Computed values

* oxygen vacancy in TiN(001)/monoclinic ZrO₂(010)/TiN(001) capacitor stack with 5.5 nm⁻² of additional oxygen, at interface 1, 2.0 Å away from the last atomic plane of the electrode, bonded to 1×Ti and 2×Zr, 9.2×10¹³ cm⁻²: r2SCAN (remark: one site in one model; the defect moves or rebonds away from this site; includes another atom's leaving its site) Bader electrons gained by the electrode from the defect 1.09, shortest cross-vacancy distance d_Ti–Zr 3.68 Å
* gaseous Si(CH2SiMe3)F3⁺, doublet, cation of: trifluoro(trimethylsilylmethyl)silane: ωB97X-D3(BJ) Si–C distance (center to ligand) 1.844 Å, distance from the Si centre to the nearest ligand F atom 1.566 Å, center-to-ligand d_max(Si–F) 1.587 Å, smallest C-Si-F angle (at the central atom) 108 degrees, largest C-Si-F angle (at the central atom) 112 degrees, smallest F-Si-F angle (at the central atom) 108 degrees
* clean (0001) surface of ruthenium, reaction HfCl4 → HfCl3* + Cl* at a full inhibitor layer of aniline (bound by aniline → C6H6N* + ½ H2; 1.9 per nm²), less one molecule per cell,, A = 1.57 nm², P = 10 Pa: transition-state theory on r2SCAN+rVV10 (remark: not checked against measurements; the product can fall back, so it assumes a further step that takes 1 s; with estimated vibrations) log10(net TOF / s⁻¹) at 150 °C, without competing reactions -5.2, log10(net TOF / s⁻¹) at 250 °C, without competing reactions -4.1, log10(net TOF / s⁻¹) at 350 °C, without competing reactions -3.3
* initially bare anatase TiO2(101), after adsorbing 5.2 HBr per nm², removal of one surface atom as H2O(g), 1.16 nm² cell: rev-vdW-DF2//r2SCAN+rVV10 (remark: not checked against measurements; an upper bound) removal energy of the most easily removed site found, with surface species providing any ligands 1.42 eV
* SiCl₂ loss from the ring (cyclo[CH(SiCl₂)CHCHCHCH]* → (Cp)* + SiCl₂*) on the Si-terminated (011) face of IrSi with axes b < a < c: harmonic transition-state theory on RPBE//rev-vdW-DF2 log10 of the forward rate constant in s⁻¹ at 200 °C 2.5, log10 of the forward rate constant in s⁻¹ at 300 °C 4.5, log10 of the forward rate constant in s⁻¹ at 400 °C 5.9, log10 kb (s⁻¹ per site, unit coverages) at 300 °C 2.5
* NTa₂ (space group #162), oxygen interstitial (Oᵢ), alternative low-energy configuration, O coordinated to 4 Ta and 3 N, 1.64 Å from the closest Ta site of the defect-free lattice: r2SCAN+rVV10 on rescaled r2SCAN geometries (remark: not checked against measurements) energy relative to the most stable r2SCAN site (O with 6 Ta and 2 N neighbors) excluding zero-point energy 0.10 eV
* Hf₀.₅Zr₀.₅O₂:La,Nb (12.5 and 12.5 cat%, respectively) in the monoclinic P21/c phase, σ = 0, single SQS configuration, Hf₁₂Zr₁₂La₄Nb₄O₆₄: r2SCAN+rVV10 (remark: not checked against measurements) shortest cell edge in the pseudocubic setting 5.184 Å, intermediate axis length of the pseudocubic unit cell 5.212 Å, longest pseudocubic lattice constant 5.403 Å
* trivalent Si center back-bonded to two Si atoms and one O atom near the interface of Si(001)/SiO₂/HfO₂, 0.5 Å into the Si from interface 4, the lower (001) face of Si against SiO2, total charge 0, reaction: Si• + H2O → Si-OH + H: HSE06 (remark: one path at one site in one model; the molecule starts bonded to another atom; the released atom ends up bonded, not free; not checked against measurements) initial-state energy, EIS, with the lone neutral dangling bond and H₂O in the gas phase as the energy zero -1.14 eV
* NaCl-type MgO with 4 Ca substituted for Mg per 16 formula units, single quasi-random supercell, zero stress: r2SCAN+rVV10 (remark: not checked against measurements) energy relative to 0.75 rock-salt MgO + 0.25 rock-salt CaO 182.9 meV per formula unit
* reaction cyclo[CH2CH2CHCHCH]* → CpH* + H* on Ni-terminated δ-Ni2Si(100) (axes b < a < c): rev-vdW-DF2 (remark: not checked against measurements) ΔE of reaction with adsorbates at infinite separation -0.32 eV
* S-substituted GaN (P63mc, N-site dopant fraction 2.78%, dopant concentration 1.2×10²¹ cm⁻³), periodically doped with neutral impurities, r2SCAN cell parameters from before doping, excluding SOC: TASK on r2SCAN geometries (remark: the same calculation in HSE06 missed its lab check) optical bandgap increase with EF raised rigidly in the undoped host bands to give the same electron count 1.516 eV, optical mass m_opt of the unperturbed host bands filled to the same electron concentration 0.445 m₀, unscreened plasma frequency ħω_p (rigid-band model of the undoped host, same electron density) 1.95 eV
* clean Si–Co–Si-terminated CoSi₂(111), etch step NF3(g) → F (on 1 Si) + NF2 (near the surface, with no covalent bond to it) (NF3 breaking its N-F bond), surface unit cell of 1.10 nm²: r2SCAN+rVV10 (remark: not checked against measurements; the path was followed in a higher electronic state) activation energy from the adsorbed state 0.28 eV, ETS − E_separated reactants 0.12 eV, barrier height for the reverse reaction 2.62 eV, max_(i<j) (Ej − Ei) along the reaction path 0.28 eV